First-principles data

Q: What does r2SCAN with hybrid band edges give for Ge with an amorphous Be0.9Er0.1O1.05 overlayer (remark: a learned potential made the glass; this method failed its lab check; 4f levels left out)?
A: The conduction band discontinuity (barrier for electrons) is 3.833 eV and the valence band discontinuity (barrier for holes) is 3.253 eV.

Task: estimate the r2SCAN with HSE06 band edges result for the GaN (10-10)/ScSe interface (remark: this method failed its lab check).
Answer: electron barrier height 0.78 eV and hole barrier height 2.38 eV